Calculated properties

Within transition-state theory on r2SCAN+rVV10 (no better than guessing on published processes), the initial uptake of RuO4 after the inhibitor CF3COOH (100 Pa; a layer with a one-molecule gap in each cell wherever it stays) on bare (100) face of TiN vs. amorphous SiO₂ with 4.1 OH per nm² (precursor partial pressure 10 Pa) (remark: this method missed its lab check on sticking probabilities; first steps on ideal surfaces, not a film's selectivity; one patch of a glass that a learned potential made; the limits are for a further step that takes 1 s or no time; the slab has a lower form; this approach missed its lab check on selectivity; uptake on TiN(100) is rough) is found to have a lower limit of log10 of the uptake rate on TiN(100) over that on SiO₂ at 150 °C of 11.3, a lower limit of log10 of the uptake rate on TiN(100) over that on SiO₂ at 250 °C of 10.0, an upper limit of the base-10 logarithm of the uptake rate on TiN(100) relative to SiO₂ at 150 °C of 23.4 and an upper limit of the base-10 logarithm of the uptake rate on TiN(100) relative to SiO₂ at 250 °C of 22.0.